Compound & Method & Reaction enthalpy ΔHr (298 K) [kJ mol⁻¹] \\
\hline
insertion channel of the gas-phase SiHCl + SiH(CH₃)₃ reaction leading to CH₃SiH(CH₃)SiHClCH₃ & CCSD(T)//ωB97X-D3(BJ) & -188.1 \\